DFT results

When ScCu4ZnAl2 in P4/mmm is calculated with MACE-MPA-0 (machine-learned potential), the elastic constant C44 is 67.43 GPa, the Poisson's ratio (Hill average) is 0.323, the longitudinal speed of sound in a polycrystal is 5.130 km/s, the transverse speed of sound in a polycrystal is 2.625 km/s and the elastic Debye temperature is 361.6 K.

We ran PET-OMat-S (machine-learned potential) on Mg2Ru2P in P4/mbm and found that its elastic constant C44 is 39.68 GPa, its Poisson's ratio (Hill average) is 0.323, its longitudinal speed of sound in a polycrystal is 5.804 km/s, its transverse speed of sound in a polycrystal is 2.966 km/s and its elastic Debye temperature is 392.7 K.

When ordered Cd0.6Hg0.4Se0.2Te0.8 in I-4m2 is calculated with DFT-PBEsol, the elastic constant C44 is 19.11 GPa, the Poisson's ratio (Hill average) is 0.356, the longitudinal speed of sound in a polycrystal is 3.034 km/s, the transverse speed of sound in a polycrystal is 1.436 km/s and the elastic Debye temperature is 149.8 K.

We ran GFN1-xTB (tight binding) on ordered GaP0.8Sb0.2 in R3m and found that its elastic constant C44 is 26.89 GPa, its Poisson's ratio (Hill average) is 0.306, its Vickers hardness (empirical estimate) is 4.427 GPa, its longitudinal speed of sound in a polycrystal is 5.020 km/s, its transverse speed of sound in a polycrystal is 2.653 km/s and its elastic Debye temperature is 307.4 K.

When Al3B3As4Sb2 in P3m1 is calculated with SevenNet-l3i5+D3(BJ) (machine-learned potential), the elastic constant C44 is 27.41 GPa, the Poisson's ratio (Hill average) is 0.307, the Vickers hardness (empirical estimate) is 4.932 GPa, the longitudinal speed of sound in a polycrystal is 4.975 km/s, the transverse speed of sound in a polycrystal is 2.623 km/s and the elastic Debye temperature is 326.4 K.

We ran PET-MAD-S 1.6 (machine-learned potential) on CsYTe2 in P6_3/mmc and found that its elastic constant C44 is 19.23 GPa, its Poisson's ratio (Hill average) is 0.243, its longitudinal speed of sound in a polycrystal is 3.226 km/s, its transverse speed of sound in a polycrystal is 1.879 km/s and its elastic Debye temperature is 182.2 K.

We ran PET-OMat-S (machine-learned potential) on Sm2ZnGa in P4/mmm and found that its elastic constant C44 is 40.62 GPa, its Poisson's ratio (Hill average) is 0.300, its longitudinal speed of sound in a polycrystal is 3.446 km/s, its transverse speed of sound in a polycrystal is 1.841 km/s and its elastic Debye temperature is 211.5 K.

When Cd4BeSeTe4 in R3m is calculated with PET-OMat-S (machine-learned potential), the elastic constant C44 is 13.72 GPa, the Poisson's ratio (Hill average) is 0.329, the longitudinal speed of sound in a polycrystal is 3.309 km/s, the transverse speed of sound in a polycrystal is 1.669 km/s and the elastic Debye temperature is 175.0 K.

We ran PET-OMAD-S (machine-learned potential) on In2AlP2As in I-4m2 and found that its elastic constant C44 is 40.00 GPa, its Poisson's ratio (Hill average) is 0.299, its Vickers hardness (empirical estimate) is 4.629 GPa, its longitudinal speed of sound in a polycrystal is 4.905 km/s, its transverse speed of sound in a polycrystal is 2.624 km/s and its elastic Debye temperature is 300.6 K.

When HfTiMoCu in P4mm is calculated with PET-OMat-S (machine-learned potential), the elastic constant C44 is 30.50 GPa, the Poisson's ratio (Hill average) is 0.367, the longitudinal speed of sound in a polycrystal is 4.394 km/s, the transverse speed of sound in a polycrystal is 2.011 km/s and the elastic Debye temperature is 264.8 K.

When MnInAl in P42/mmc is calculated with SevenNet-l3i5 (machine-learned potential) (remark: not the ground state), the elastic constant C44 is 33.41 GPa, the Poisson's ratio (Hill average) is 0.309, the longitudinal speed of sound in a polycrystal is 4.736 km/s, the transverse speed of sound in a polycrystal is 2.490 km/s and the elastic Debye temperature is 312.6 K.

We ran HSE06+D3(BJ) on VSnS2Se2 in P-3m1 and found that its elastic constant C44 is 17.00 GPa, its largest spin moment on one atom is 1.306 μB and its Poisson's ratio (Hill average) is 0.314.

We ran SevenNet-0 (machine-learned potential) on Ba2CoZnO2Se2 in P3m1 (remark: not the ground state) and found that its elastic constant C44 is 20.20 GPa, its Poisson's ratio (Hill average) is 0.336, its longitudinal speed of sound in a polycrystal is 3.651 km/s, its transverse speed of sound in a polycrystal is 1.812 km/s and its elastic Debye temperature is 209.3 K.

We ran PET-OMat-S (machine-learned potential) on LaPdSiN in P4/nmm and found that its elastic constant C44 is 70.12 GPa, its Poisson's ratio (Hill average) is 0.316, its longitudinal speed of sound in a polycrystal is 5.314 km/s, its transverse speed of sound in a polycrystal is 2.756 km/s and its elastic Debye temperature is 357.9 K.

We ran PET-OMat-S (machine-learned potential) on ScPSe in I4/mmm and found that its elastic constant C44 is 51.90 GPa, its Poisson's ratio (Hill average) is 0.235, its longitudinal speed of sound in a polycrystal is 5.586 km/s, its transverse speed of sound in a polycrystal is 3.287 km/s and its elastic Debye temperature is 411.3 K.

When V4GaSiC2 in P-6m2 is calculated with PET-OMat-S (machine-learned potential), the elastic constant C44 is 157.8 GPa, the Poisson's ratio (Hill average) is 0.215, the longitudinal speed of sound in a polycrystal is 7.728 km/s, the transverse speed of sound in a polycrystal is 4.655 km/s and the elastic Debye temperature is 675.7 K.

When Au3Cu2In in P-6m2 is calculated with DFT-PBEsol, the elastic constant C44 is 40.90 GPa, the Poisson's ratio (Hill average) is 0.420, the longitudinal speed of sound in a polycrystal is 3.434 km/s, the transverse speed of sound in a polycrystal is 1.274 km/s and the elastic Debye temperature is 170.7 K.

We ran PET-MAD-S 1.6 (machine-learned potential) on InBN2 in P-4m2 and found that its elastic constant C44 is 91.32 GPa, its Poisson's ratio (Hill average) is 0.301, its longitudinal speed of sound in a polycrystal is 7.447 km/s, its transverse speed of sound in a polycrystal is 3.971 km/s and its elastic Debye temperature is 614.2 K.

When YAl2InO6 in R-3 is calculated with SevenNet-l3i5 (machine-learned potential), the elastic constant C44 is 41.45 GPa, the Poisson's ratio (Hill average) is 0.288, the longitudinal speed of sound in a polycrystal is 6.760 km/s, the transverse speed of sound in a polycrystal is 3.689 km/s and the elastic Debye temperature is 527.1 K.

We ran rVV10 on As4Se3 in R-3m and found that its elastic constant C44 is 28.61 GPa and its Poisson's ratio (Hill average) is 0.252.

When CaLaRu2Sn2 in P4mm is calculated with MACE-MPA-0 (machine-learned potential), the elastic constant C44 is 20.97 GPa, the Poisson's ratio (Hill average) is 0.288, the longitudinal speed of sound in a polycrystal is 3.778 km/s, the transverse speed of sound in a polycrystal is 2.060 km/s and the elastic Debye temperature is 233.9 K.

When Rb2AlF6 in P-3m1 is calculated with SevenNet-l3i5 (machine-learned potential), the elastic constant C44 is 7.85 GPa, the Poisson's ratio (Hill average) is 0.312, the longitudinal speed of sound in a polycrystal is 3.302 km/s, the transverse speed of sound in a polycrystal is 1.725 km/s and the elastic Debye temperature is 224.9 K.

When NbSe2H in R3m is calculated with PET-MAD-S 1.6+D3(BJ) (machine-learned potential), the elastic constant C44 is 8.93 GPa and the Poisson's ratio (Hill average) is 0.236.

When ordered Cd0.125Hg0.125Zn0.75S in P3m1 is calculated with PET-MAD-S 1.6 (machine-learned potential), the elastic constant C44 is 21.07 GPa, the Poisson's ratio (Hill average) is 0.332, the longitudinal speed of sound in a polycrystal is 4.692 km/s, the transverse speed of sound in a polycrystal is 2.356 km/s and the elastic Debye temperature is 285.0 K.